{"compound": "orthorhombic La3YCo4", "space_group": "Imm2, No. 44", "method": "MACE-MPA-0 (machine-learned potential)", "transverse speed of sound in a polycrystal [km/s]": 1.670, "elastic Debye temperature [K]": 200.5}
{"compound": "orthorhombic ZrTi2Co6Sn3", "space_group": "Immm, No. 71", "method": "PET-OMat-S (machine-learned potential)", "transverse speed of sound in a polycrystal [km/s]": 3.181, "elastic Debye temperature [K]": 430.8}
{"compound": "rhombohedral Zr3Se2S", "space_group": "R32, No. 155", "method": "hybrid DFT (HSE06)", "transverse speed of sound in a polycrystal [km/s]": 3.601, "elastic Debye temperature [K]": 445.2}
{"compound": "tetragonal Mn4Co3Ni", "space_group": "P4/mmm, No. 123", "method": "DFT-PBEsol", "transverse speed of sound in a polycrystal [km/s]": 3.521, "elastic Debye temperature [K]": 520.8}